First-principles data

[r2SCAN0] cinnabar-type CdTe, Ca_Cd defect, doped with 16.7% calcium: computed largest eigenvalue gap in the neighborhood of the Fermi level = 2.145 eV, computed gap between the highest occupied and lowest unoccupied levels = 2.145 eV [measured: undoped CdTe (F-43m): band gap 1.45 eV (298 K)]